DFT results

formula, symmetry, method, magnetic moment [μB/atom]
Ba2 Cr1 F6, P-1, r²SCAN+U, 0.0